Compound; System; Method; Net spin on all the Cu atoms [electrons]; Net spin on all the Hf atoms [electrons]; Net spin on all the O atoms [electrons]; Net spin on all the S atoms [electrons]
monoclinic hafnium(IV) oxide; S_O-Cu_i, defect charge +2, S = 1/2, O position (3 × Hf, d_avg = 2.08 Å), ~C1 point symmetry; hybrid DFT (HSE06); 0.56; -0.01; 0.31; 0.13